Computed values

Crystal  Case  Method  Remark  Result
amorphous Ga-Zn oxide (Ga:Zn = 5:1)  12 O atoms (those within 4 Å of the defect) at an O vacancy holding one H (charge +1; as H on metal; the missing O was bonded to 3 Ga and 1 Zn; nearest metals Ga at 1.7 Å, Ga at 2.1 Å, Ga at 2.3 Å, Zn at 2.8 Å and Ga at 3.5 Å)  r2SCAN  not checked against measurements; a learned potential made the glass; without the cell's charged background, about 0.2 eV higher per unit of positive charge  mean initial-state ΔEB(O 1s) relative to the same atoms with no defect 0.33 eV
amorphous gallium zinc oxide with an atomic Ga:Zn ratio of 1:2  11 O atoms (those within 4 Å of the defect) at an O vacancy (charge +2; the missing O was bonded to 1 Ga and 2 Zn; nearest metals Ga at 1.9 Å, Zn at 2.6 Å, Zn at 3.0 Å, Ga at 3.0 Å and Zn at 3.6 Å)  r2SCAN  not checked against measurements; a learned potential made the glass; without the cell's charged background, about 0.2 eV higher per unit of positive charge  mean initial-state ΔEB(O 1s) relative to the same atoms with no defect -0.22 eV
non-crystalline In–Ga–Zn oxide with [In]:[Ga]:[Zn] = 10:1:1  17 O atoms (those within 4 Å of the defect) at an O vacancy holding one H (charge -1; as H on metal; the missing O was bonded to 4 In; nearest metals In at 1.7 Å, In at 1.9 Å, In at 2.6 Å, In at 2.6 Å and In at 4.0 Å)  r2SCAN  not checked against measurements; a learned potential made the glass; it may ionize in a larger cell; metals trap two of the electrons, and in HSE06 such forms are almost never as stable as charge +1; without the cell's charged background, about 0.2 eV higher per unit of positive charge  mean initial-state ΔEB(O 1s) relative to the same atoms with no defect -0.13 eV
amorphous InGaZnO4 (cooled at 3 K/ps)  18 O atoms (those within 4 Å of the defect) at an O vacancy with one H 2.2 Å away (charge -1; as H on metal; the missing O was bonded to 2 Ga and 1 Zn; the metals nearest to the vacant site are Ga at 1.6 Å, Ga at 1.6 Å, Zn at 2.1 Å, Ga at 3.2 Å and Zn at 3.4 Å)  r2SCAN  not checked against measurements; a learned potential made the glass; metals trap two of the electrons, and in HSE06 such forms are almost never as stable as charge +1; without the cell's charged background, about 0.2 eV higher per unit of positive charge  mean initial-state ΔEB(O 1s) relative to the same atoms with no defect -0.13 eV
amorphous gallium zinc oxide with an atomic Ga:Zn ratio of 1:5  11 O atoms (those within 4 Å of the defect) at an O vacancy (charge +2; the missing O was bonded to 4 Zn; nearest metals Zn at 2.1 Å, Zn at 2.4 Å, Zn at 2.5 Å, Zn at 2.5 Å and Zn at 3.0 Å)  r2SCAN  not checked against measurements; a learned potential made the glass; without the cell's charged background, about 0.2 eV higher per unit of positive charge  mean initial-state ΔEB(O 1s) relative to the same atoms with no defect 0.25 eV
amorphous indium gallium oxide with an atomic In:Ga ratio of 1:2  13 non-hydroxyl O atoms (those within 4 Å of the defect) at interstitial H (charge +1; as a hydroxyl; nearest metals Ga at 2.5 Å, In at 2.6 Å, Ga at 2.6 Å, In at 2.7 Å and In at 2.9 Å)  r2SCAN  not checked against measurements; a learned potential made the glass; without the cell's charged background, about 0.2 eV higher per unit of positive charge  mean initial-state ΔEB(O 1s) relative to the same atoms with no defect 0.09 eV
non-crystalline In–Ga–Zn oxide with [In]:[Ga]:[Zn] = 1:2:1  14 O atoms (those within 4 Å of the defect) at an O vacancy holding one H (charge -1; as H on metal; the missing O was bonded to 1 In, 1 Ga and 1 Zn; nearest metals In at 1.6 Å, Zn at 1.9 Å, Ga at 2.1 Å, Ga at 3.1 Å and Ga at 3.3 Å)  r2SCAN  not checked against measurements; a learned potential made the glass; it may ionize in a larger cell; metals trap two of the electrons, and in HSE06 such forms are almost never as stable as charge +1; includes a lasting rearrangement of the glass; without the cell's charged background, about 0.2 eV higher per unit of positive charge  mean initial-state ΔEB(O 1s) relative to the same atoms with no defect -0.08 eV
non-crystalline In–Ga–Zn oxide with [In]:[Ga]:[Zn] = 2:1:2  14 O atoms (those within 4 Å of the defect) at an O vacancy holding one H (charge -1; as H on metal; the missing O was bonded to 3 In and 1 Zn; nearest metals In at 1.8 Å, In at 2.2 Å, Zn at 2.2 Å, In at 2.3 Å and Zn at 3.7 Å)  r2SCAN  not checked against measurements; a learned potential made the glass; it may ionize in a larger cell; metals trap two of the electrons, and in HSE06 such forms are almost never as stable as charge +1; without the cell's charged background, about 0.2 eV higher per unit of positive charge  mean initial-state ΔEB(O 1s) relative to the same atoms with no defect -0.09 eV
amorphous In-Zn oxide (In:Zn = 1:5)  14 O atoms (those within 4 Å of the defect) at an O vacancy holding one H (charge -1; as H on metal; the missing O was bonded to 4 Zn; nearest metals Zn at 1.7 Å, Zn at 1.8 Å, Zn at 1.9 Å, Zn at 2.1 Å and Zn at 3.2 Å)  r2SCAN  not checked against measurements; a learned potential made the glass; it may ionize in a larger cell; metals trap two of the electrons, and in HSE06 such forms are almost never as stable as charge +1; without the cell's charged background, about 0.2 eV higher per unit of positive charge  mean initial-state ΔEB(O 1s) relative to the same atoms with no defect -0.11 eV
amorphous In-Ga-Zn oxide (In:Ga:Zn = 2:1:3)  9 O atoms (those within 4 Å of the defect) at an O vacancy (charge +2; the missing O was bonded to 2 Ga and 2 Zn; nearest metals Ga at 1.9 Å, Zn at 2.4 Å, Ga at 2.4 Å, Zn at 2.5 Å and Zn at 3.6 Å)  r2SCAN  not checked against measurements; a learned potential made the glass; includes a lasting rearrangement of the glass; without the cell's charged background, about 0.2 eV higher per unit of positive charge  mean initial-state ΔEB(O 1s) relative to the same atoms with no defect 0.19 eV
non-crystalline In–Ga–Zn oxide with [In]:[Ga]:[Zn] = 1:3:6  11 O atoms (those within 4 Å of the defect) at interstitial H (charge -1; as H on metal; nearest metals Zn at 1.7 Å, Zn at 1.7 Å, Zn at 3.1 Å, Zn at 3.1 Å and Zn at 3.3 Å)  r2SCAN  not checked against measurements; a learned potential made the glass; usually not the lowest form at this charge; without the cell's charged background, about 0.2 eV higher per unit of positive charge  mean initial-state ΔEB(O 1s) relative to the same atoms with no defect -0.09 eV
amorphous Ga-Zn oxide (Ga:Zn = 2:1)  10 non-hydroxyl O atoms (those within 4 Å of the defect) at interstitial H (charge -1; as a hydroxyl; nearest metals Ga at 2.5 Å, Zn at 2.5 Å, Zn at 2.5 Å, Ga at 3.0 Å and Ga at 3.0 Å)  r2SCAN  not checked against measurements; a learned potential made the glass; metals trap two of the electrons; includes a lasting rearrangement of the glass; without the cell's charged background, about 0.2 eV higher per unit of positive charge  mean initial-state ΔEB(O 1s) relative to the same atoms with no defect -0.02 eV
amorphous indium zinc oxide with an atomic In:Zn ratio of 1:1  90 O atoms, sample 7, generated by quenching, no defect introduced  r2SCAN  not checked against measurements; a learned potential made the glass  initial-state ΔBE(O 1s), avg. of the 7 atoms bonded to 2 In + 1 Zn vs. avg. of all O -0.21 eV; initial-state ΔBE(O 1s), avg. of the 26 atoms bonded to 2 In + 2 Zn vs. avg. of all O 0.04 eV; mean initial-state O 1s BE shift of the 4 atoms with 3 In nearest neighbors (vs. the overall O mean) -0.14 eV; initial-state ΔBE(O 1s), avg. of the 25 atoms bonded to 3 In + 1 Zn vs. avg. of all O 0.08 eV; mean initial-state O 1s BE shift of the 5 atoms with 4 In nearest neighbors (vs. the overall O mean) 0.12 eV; initial-state ΔBE(O 1s), avg. of the 10 atoms bonded to 1 In + 2 Zn vs. avg. of all O -0.28 eV
amorphous In-Ga-Zn oxide (In:Ga:Zn = 3:2:1)  13 O atoms (those within 4 Å of the defect) at interstitial H (charge -1; as H on metal; nearest metals In at 1.8 Å, In at 1.9 Å, Ga at 2.9 Å, Ga at 3.0 Å and Ga at 3.1 Å)  r2SCAN  not checked against measurements; a learned potential made the glass; usually not the lowest form at this charge; includes a lasting rearrangement of the glass; without the cell's charged background, about 0.2 eV higher per unit of positive charge  mean initial-state ΔEB(O 1s) relative to the same atoms with no defect -0.04 eV